First-principles data

- Ta2Co12P7 (P-6): r²SCAN total magnetic moment per atom 0.44 μ_B/atom